| Crystal | Space group | Case | Functional | Remark | Result |
|---|---|---|---|---|---|
| trigonal Ba3ZrTi2O9 | P-3m1 | - | DFT-HSE06 | - | theoretical max. energy gap near E_F 3.601 eV; theoretical highest occupied to lowest unoccupied eigenvalue gap 3.601 eV |
| orthorhombic TiMoCo6 | Pmm2 | neutral Co_Ti, calculated in a cell of 32 atoms | DFT-r2SCAN | doubtful | DOS near E_F (about ±0.4 eV) 0.866 states/eV per atom; spin polarization ratio near the Fermi energy -41.11 %; total magnetic moment per cell 32.5 Bohr magnetons; max. atomic spin moment m_s 2.069 Bohr magnetons |